Calculated properties

crystal & symmetry & system & functional & remark & average P–Si bond length (3 bonds of the defect P, 64-site supercell, single k-point) [Å] \\
\hline
zinc-blende Si$_{0.5}$Ge$_{0.5}$ & F$\bar{4}$3m, #216 & V$_{\mathrm{Si}}$–P$_{\mathrm{Ge}}$ pair, ordered alloy, charge state -1, C_3v symmetry & PBEsol at r2SCAN's lattice & the ground state's spin is unsure; another spin is lower in r2SCAN & 2.313 \\